- OH-terminated amorphous HfO2 (6.7 OH nm⁻²), Cl atom (in C2H6ClSi; bonded to Si; accepting an H bond from O) of reacted SiMe2Cl2 (split into C2H6ClSi (on O) and Cl (on Hf)), adsorbed at an areal density of 0.84/nm²: HSE06 ΔSCF on r2SCAN+rVV10 geometries (remark: its lab check passed, but had no case like this; one small patch, and a learned potential made the glass; other products may be lower) Cl 2p3/2 core-level binding energy (CLBE, from the surface's pre-adsorption vacuum level, aligned to one measured peak) 204.30 eV